DFT results

With vdW-DF2, we obtain for a thin (110)-oriented layer of RuW4Ta5 (approximately 9 Å thick, with Ni on the outermost Ru sites) a density of electronic states g(E) within roughly 0.2 eV on either side of the Fermi level of 0.812 states/eV per atom.
Calculations on Zr2AuAg (space group P4/mmm) with DFT-PBEsol yield a density of electronic states g(E) within roughly 0.2 eV on either side of the Fermi level of 1.075 states/eV per atom, an average vF of 4.554 10⁵ m/s, a Hill-averaged shear modulus GH of 36.16 GPa, a modulus of elasticity (Hill average) of 98.99 GPa, a C11 of 137.7 GPa and a C12 of 106.2 GPa.
Calculations on MoW2Ta (space group F-43m) with HLE17 yield a density of electronic states g(E) within roughly 0.2 eV on either side of the Fermi level of 0.510 states/eV per atom and an average vF of 6.908 10⁵ m/s.
With DFT-PBEsol, we obtain for the (10-11) surface plane of Mo2W2Nb3 (space group R-3m) (slab thickness = 7.7 Å) a density of electronic states g(E) within roughly 0.2 eV on either side of the Fermi level of 0.875 states/eV per atom.
Calculations on the (100) surface plane of FeTaSi (space group Pnma) (slab thickness = 9.2 Å) with r²SCAN+rVV10 yield a density of electronic states g(E) within roughly 0.2 eV on either side of the Fermi level of 0.667 states/eV per atom, a spin polarisation near the Fermi level of 10.99 % and a max. atomic spin moment ms of 2.571 μ_B.
With hybrid DFT (HSE06), we obtain for the (001) surface plane of Rh2Mo (space group Pnma) (slab thickness = 8.2 Å) a density of electronic states g(E) within roughly 0.2 eV on either side of the Fermi level of 0.491 states/eV per atom.
Calculations on the (11-20) surface plane of Pt2CoRh (space group R-3m) (slab thickness = 9.4 Å) with DFT-PBEsol yield a density of electronic states g(E) within roughly 0.2 eV on either side of the Fermi level of 1.535 states/eV per atom, a spin polarisation near the Fermi level of -12.08 % and a max. atomic spin moment ms of 2.067 μ_B.
Calculations on the (10-10) surface plane of Ir3VCa2 (space group P63/mmc) (slab thickness = 9.5 Å) with DFT (r2SCAN) yield a density of electronic states g(E) within roughly 0.2 eV on either side of the Fermi level of 0.641 states/eV per atom.